DFT results

HSE gives HfN₂Zn [I4̄2d, no. 122] a computed largest energy gap near the Fermi level of 3.253 eV and a computed highest occupied to lowest unoccupied eigenvalue gap of 3.253 eV.